Computed values

Task: estimate the r²SCAN result for Ru2NiPtSi2 (P4/mmm, No. 123).
Answer: volume 12.7 Å³/atom

Task: estimate the r²SCAN result for BeCuGaSe3 (Cc).
Answer: volume 20.2 Å³/atom

Q: What does LDA (VWN) give for Hf4C3S (Cmmm)?
A: The density of states within about 0.2 eV of the Fermi level is 0.242 states/eV per atom.

Q: What does r²SCAN give for Ba2CdIn7 (P-4m2, No. 115)?
A: The formation energy is -0.50 eV/atom.

Task: estimate the SevenNet-0 (machine-learned potential) result for Cd7S3SeTe3 (R3m, No. 160).
Answer: formation energy -0.39 eV/atom

Task: estimate the PET-OMat-S (machine-learned potential) result for Ta6Al7 (R-3m, No. 166) (remark: without LO-TO splitting).
Answer: highest zone-center phonon frequency 509 cm-1

Task: estimate the r²SCAN result for InGa2NAs2 (P3m1, No. 156).
Answer: lattice constant a 3.847 Å, lattice constant c 19.26 Å, density 5.626 g/cm³ and mean distance to the nearest neighbour 2.278 Å

Task: estimate the MACE-MPA-0 (machine-learned potential) result for VGe2 (P6_222, No. 180) ((0001) plane strained biaxially by -2%).
Answer: energy relative to the unstrained cell 11.63 meV/atom and mean in-plane stress, positive in tension -6.726 GPa